| Formula | System | Theory | Remark | Result |
|---|---|---|---|---|
| RuAl(110) with a terrace Cl coverage of 6.0 nm⁻² | etch step *RuCl3 + *Cl → RuCl4(g) (the Ru is an adatom, and takes Cl from the terrace), A = 1.00 nm² per surface cell | RPBE//r2SCAN+rVV10 | not checked against measurements; its electronic state is in doubt; r2SCAN+rVV10's magnetism here may be an artefact | ΔEr for forming the adsorbed products, before they desorb 0.36 eV |
| CF2C(O)CC(CF3)O* → CF3C(O)CC(CF)O* + F* on Rh(100) | - | r2SCAN+rVV10//rev-vdW-DF2 | not checked against measurements | reaction energy at infinite separation of the adsorbed species -0.80 eV |
| hydroxylated m-HfO2(-111) (2.3 terminal OH nm⁻², 2.3 bridging OH nm⁻²) | reaction O-H* + O-Mg(C5H5)* → (O)2Mg* + CpH (later ligand exchange; following O-H* + MgCp2 → O-Mg(C5H5)* + CpH; the grafted Mg is bonded to two O and one OH of the surface), lateral cell size 1.31 nm² | r2SCAN+rVV10 | not checked against measurements | energy of reaction including desorption of the gaseous product 2.54 eV; reaction energy excluding product desorption 1.24 eV; desorption energy of the gas-phase product 1.30 eV |
| Cu(CH3CH(CH3)NC(CH2)NCH(CH3)CH3)* → Cu* + CH3CH(CH3)NC(CH2)NCH(CH3)CH3* at the Al/Cu-terminated η2-CuAl(001) surface, with axes labelled so that b < c < a | - | RPBE//rev-vdW-DF2 | this method puts whole depositions too far uphill | reaction energy at infinite separation of the adsorbed species 0.14 eV |
| cyclo[CCCHCH(O)CHCH]* → cyclo[CCCHCCH(O)CH]* + H* on Ir(100) | - | optB88-vdW//rev-vdW-DF2 | not checked against measurements | reaction energy at infinite separation of the adsorbed species 1.04 eV |
| surface reaction of acac ligands with adsorbed H2O2 to adsorbed Hacac and OOH on Cu(111) | Hacac: acetylacetone (enol), acac: acetylacetonate | r2SCAN+rVV10//rev-vdW-DF2 | not checked against measurements | reaction energy at infinite separation of the adsorbed species -0.10 eV |
| decomposition of chemisorbed or physisorbed CH3CH2NH2 to surface-bound CH2CH2NH2 and H on Co/Si-terminated CoSi2(110) | - | RPBE//rev-vdW-DF2 | not checked against measurements | reaction energy at infinite separation of the adsorbed species 0.24 eV |
| reaction cyclo[CH2CH2CHCHCH]* → CpH* + H* on Si-terminated ZrSi2(021) (axes c < a < b) | - | RPBE//rev-vdW-DF2 | not checked against measurements | reaction energy at infinite separation of the adsorbed species 0.08 eV |
| Ge(111) surface with each topmost Ge atom bonded to one H atom | etch step (*Ge)GeH(OH)2 → *GeH + Ge(OH)2(g) (Ge(OH)2 leaving), 1.25 nm² slab model | r2SCAN+rVV10 | this method missed its lab check on desorption | reaction energy E_rxn with the separated products as the final state 0.91 eV; desorption energy of the gas-phase product 0.25 eV |
| Ta(NH3)F5* → Ta(NH2)(HF)F4* on the N-terminated ε-TaN(10-11) surface | - | RPBE//rev-vdW-DF2 | this method puts whole depositions too far uphill | reaction energy at infinite separation of the adsorbed species 0.94 eV |
| reaction AlH2(N(CH3)2)* → AlH2* + N(CH3)2* on Al/Cu-terminated θ-CuAl2(101) | - | RPBE//rev-vdW-DF2 | this method puts whole depositions too far uphill | reaction energy at infinite separation of the adsorbed species 0.29 eV |
| surface-fluorinated α-Al2O3(0001), 15.3 F nm⁻² | ligand transfer F* + Al(C2H5)3 → C2H5* + AlF(C2H5)2, which hands C2H5 to a top Al atom (originally bonded to 3 O and 3 F), A = 1.37 nm² per surface cell | HSE06-D3(BJ)//r2SCAN+rVV10 | not checked against measurements; a surface atom is also pulled from its site | ΔE from separated reactants to adsorbed products, prior to desorption 0.17 eV |